At the r2SCAN level, tetragonal La$_{2}$Y$_{2}$Ge$_{2}$N [I4/mmm, tetragonal] shows an energy above the convex hull of 2 meV/atom, an E$_{coh}$ of 5.32 eV atom⁻¹, a D(E$_{F}$) of 0.33 per eV per atom and a γ$_{bare}$ of 5.39 mJ/(mol K²).
According to r2SCAN, the 193Ir Mössbauer resonance in tetragonal SrIrZnGa$_{2}$ [P4/mmm, tetragonal] has a quadrupolar splitting for Ir of 0.13 mm/s, an EFG tensor eigenvalue V$_{zz}$ for Ir of 0.83 ×10²¹ V/m² and a η of the EFG at Ir of 0.00.
At the r2SCAN with HSE06 band edges level, vanadium substituting for zirconium in rhombohedral BaZr(BO$_{3}$)$_{2}$ [R$\bar{3}$, rhombohedral] (optimal growth conditions for forming the defect) shows a ΔE$_{f}$(q = +1) with the Fermi energy at the VBM of -1.37 eV, a ΔE$_{f}$(q = 0) with the Fermi energy at the VBM of 0.76 eV, a ΔE$_{f}$(q = -1) with the Fermi energy at the VBM of 4.02 eV and a ΔE$_{f}$(q = -2) with the Fermi energy at the VBM of 8.90 eV.
At the r2SCAN+rVV10 with HSE06 band edges level, a bilayer with PbI$_{2}$ on top of HfNI shows a conduction band lineup (top layer measured from the bottom layer) of -0.472 eV.
According to r2SCAN, Rb2CuV2O4(PO4)2 [P21/c] (at 300 K) has a percentage share of four-phonon interactions in the scattering of heat-conducting phonons of 15 and a coherence contribution to lattice thermal conductivity in percent of 36.
At the r2SCAN + spin-orbit coupling level, orthorhombic Ag$_{3}$(PF$_{6}$)F$_{2}$ [C222, orthorhombic] (remark: The holes are so heavy that they may hop rather than move in bands, which the calculation assumes) shows a S (undoped, τ ∝ 1/DOS, 900 K) of -1004 μV/K.
At the r2SCAN+rVV10 level, La(111) on TiO2(110) (rutile structure) (remark: this method failed its lab check) shows an interface separation energy of 2.78 J m⁻², an interfacial work of adhesion (bounded above by 2γ of the metal) of 1.70 J m⁻² and a contact angle θ of 0 degrees.
At the HSE06 level, $\mathrm{V_{Zr}}$ in orthorhombic KCuZrSe$_{3}$ [Cmcm, orthorhombic] shows a charge-state transition level (0/4−) referenced to the VBM of 0.30 eV and a charge-state transition level (0/4−) under the CBM of 0.71 eV.
According to r2SCAN, rhombohedral Ta$_{3}$MoSeS$_{7}$ [R3m, rhombohedral] has a Weiss temperature θ$_{W}$ of 112 K.
According to HSE06 + spin-orbit coupling, electrons in the conduction band of monoclinic Y$_{2}$MoO$_{6}$ [C2/c, monoclinic] (remark: The electrons are so heavy that they may hop rather than move in bands, which the calculation assumes) has a peak relaxation-time-normalized power factor at 900 K of 6.5 ×10¹⁰ W/(m K² s).
At the r2SCAN level, rhombohedral Sc$_{4}$Ni$_{3}$Au [R$\bar{3}$m, rhombohedral] shows an EFG tensor eigenvalue V$_{zz}$ for Au of -3.27 ×10²¹ V/m², a η of the EFG at Au of 0.00, a magnitude of the Au quadrupole coupling constant of 43.2 MHz and a maximum gold nuclear quadrupole resonance (NQR) frequency of 21.6 MHz.
At the r2SCAN level, K2N2F [C2/m] shows a shortest N–N distance of 1.17 Å and a shortest K–F bond length of 2.68 Å.